formula & symmetry & case & method & result & observed \\
\hline
tetragonal CaNb$_{2}$Ru$_{3}$ & P4/mmm, #123 & - & r²SCAN & a 3.185 angstrom; lattice parameter c 10.20 angstrom; mass density 8.492 g/cm³; mean NN distance 2.726 angstrom; average bond length from Nb to its 8 closest atoms 2.704 angstrom & - \\
tetragonal Ca$_{2}$Pt$_{3}$InAl$_{4}$ & P$\bar{4}$m2, #115 & point defect Ca$_{i}^{0}$, 30-atom cell, from the pure elements & PET-MAD-S 1.6 (machine-learned potential) & formation enthalpy 2.3 eV & - \\
chalcopyrite copper gallium telluride & - & point defect Se$_{Cu}$, 1 in 16 & r2SCAN+rVV10 & theoretical width of the largest electronic gap close to E$_{F}$ 0.358 eV; theoretical gap between the highest occupied and lowest unoccupied levels 0.218 eV & undoped CuGaTe2 (chalcopyrite, I-42d): band gap = 1.24 eV \\
rhombohedral Pd$_{3}$Se$_{4}$ & R$\bar{3}$m, #166 & point defect Te$_{Se}$ (site 1 of 2), 1 in 16 & r2SCAN+D3(BJ) & a 3.765 angstrom; lattice parameter c 33.59 angstrom; average distance from the dopant site to its 3 nearest neighbors 2.638 angstrom; ΔV$_{atom}$/V$_{atom}$ 1.266 % & - \\